Simulation summary

Crystal, Symmetry, Case, Functional, Result
Cs4AuCuAs2, C2/m, uniaxially strained by -1.5% along [100], HISS, calculated VBM–CBM gap 1.72 eV
GaBrI2, Cm, -, r²SCAN+D3(BJ), volume 38.0 Å^3/atom